Computed values

1. GaAgC4N4 (space group P-43m): r2SCAN mean atomic volume 23.5 Å3/atom
2. Ga2S2Se (space group Cc), -2% biaxial strain in the (001) plane: PBEsol energy relative to the unstrained structure 4.035 meV per atom, average in-plane stress (σxx + σyy)/2 (tensile > 0) -1.549 GPa
3. B3P2Sb (space group P3m1), -1.5% biaxial strain in the (0001) plane: r2SCAN strain perpendicular to the (0001) plane 0.334 %
4. CaSc2Ir3 (space group P4/mmm): PBEsol heat of formation -0.70 eV per atom